compound & symmetry & theory & elastic shear modulus [GPa] & E-modulus [GPa] \\
\hline
Zr13N15 & C2/m & DFT (r2SCAN) & 135 & 340 \\
SrPtSb-type PtBaAs & - & DFT (r2SCAN) & 30 & 80 \\
Al6GaCu7O14 & R-3 & DFT (r2SCAN) & 85 & 220 \\
AlB4C6N2 & Amm2 & DFT (r2SCAN) & 79 & 191 \\
Sc3BiS6 & R3 & DFT (r2SCAN) & 33 & 88 \\
GaAsO4 & C2221 & r2SCAN+rVV10 & 21 & 47 \\
Zr3P2SeI & R3m & r2SCAN+D4 & 29 & 71 \\
Ir4Mn5B24 & P2/m & DFT (r2SCAN) & 179 & 442 \\
Fe2HfAl & Fm-3m & DFT (r2SCAN) & 55 & 143 \\
YRbP4O12 & P21/c & DFT (r2SCAN) & 37 & 94 \\
BeAg2O4 & P4/nmm & r2SCAN+rVV10 & 46 & 122 \\
Fe12B4As3 & P42/mmc & DFT (r2SCAN) & 65 & 169 \\